Computed values

A pair made of a Zr atom occupying an Al lattice site and a Zr atom occupying an Al lattice site in sapphire (Al<sub>2</sub>O<sub>3</sub>) (charge -2) was studied in r²SCAN (remark: such values missed their lab check, which had only other elements), where its initial-state Al 2p binding-energy shift from the perfect crystal (mean over 2 atoms 2.9 Å from the defect's centre) equals -0.96 eV, its initial-state Al 2p binding-energy shift from the perfect crystal (one atom 3.2 Å from the defect's centre) equals -1.12 eV and its initial-state Al 2p binding-energy shift from the perfect crystal (mean over 2 atoms 3.7 Å from the defect's centre) equals -0.64 eV.
Within r²SCAN, a pair made of a Si atom occupying an Al lattice site and an O atom occupying an As lattice site in zinc-blende AlAs (charge 0) (remark: such values missed their lab check, which had only other elements; one k-point can split like atoms by about 0.3 eV) is found to have an initial-state Al 2p binding-energy shift from the perfect crystal (mean over 3 atoms 2.5 Å from the defect's centre) of 0.69 eV.